| crystal | space group | functional | result |
|---|---|---|---|
| Ni3Mn5O12 | R3 | r2SCAN+U | average volume per atom 9.7 Å^3/atom |
| InTh3N | Pm-3m, no. 221 | PBEsol, fully quasi-harmonic | direction-averaged CLTE (PBEsol, full QHA, T = 300 K) 8.8 ×10⁻⁶ K⁻¹ |
| Na3Ra2BaP3 | P63/mcm | r2SCAN+rVV10 | ΔE_f -0.87 eV/atom |
| MnB2O4 | Pc, no. 7 | r2SCAN+U | maximum local moment m_max 4.14 μB; net magnetization 0.00 T |